Computed values

| compound | case | functional | remark | result |
|---|---|---|---|---|
| methylated amorphous SiO2 (a model of SiOCH), with 2.8 Si-CH3 and 1.4 OH per nm² | reaction butanal → C4H8O(CH3)* (in which the surface's Si-C bond parts, with what it took from the surface in brackets), 1.45 nm² cell | ωB97M-V//r²SCAN+rVV10 | r2SCAN+rVV10 missed its lab check on barriers; one patch of a glass that a learned potential made; the slab may have a lower form | activation barrier (from the adsorbed state) 2.83 eV; transition-state energy (relative to the separated reactants) 1.96 eV |
| GeCl4 on clean Si(100)-p(2×2) with buckled dimers | intact molecule, surface coverage 0.85 nm^-2 | r²SCAN+rVV10 | at best metastable, as a reacted form is lower in r2SCAN+rVV10 | net Bader charge on the adsorbate -0.04 e; vacuum level shift on adsorption -0.25 eV |
| amorphous In-Ga-Zn oxide (In:Ga:Zn = 5:1:3) | In atom (bonded to 6 O; to 5 O without the defect; 3.86 Å from the defect) at an O vacancy holding one H (charge +1; as H on metal; the missing O was bonded to 1 Ga and 2 Zn; nearest metals Ga at 1.9 Å, Zn at 2.0 Å, Zn at 2.3 Å, In at 3.0 Å and Ga at 3.4 Å) | r2SCAN meta-GGA | not checked against measurements; a learned potential made the glass; without the cell's charged background, about 0.2 eV higher per unit of positive charge; with the core hole its sign may differ | initial-state In 1s binding-energy shift (relative to its element's mean in the defect-free film) -0.30 eV; initial-state In 1s binding-energy shift (relative to the same atom without the defect) 0.08 eV |
| AlEt3 adsorbed on Ge(100)-(2×1), with one H on each dimer atom | intact molecule, surface coverage 0.78 nm^-2 | r²SCAN+rVV10 | not checked against measurements; counts from the monomer, though the vapour can be largely dimers | adsorption energy (negative if bound) -0.73 eV |